DFT results

Compound  Space group  Method  Mean distance from the Ni site to its 12 nearest neighbours [Å]
Ni5 Sn1  C2/m, #12  r2SCAN  2.557
NiRu3  C2/m  r2SCAN  2.630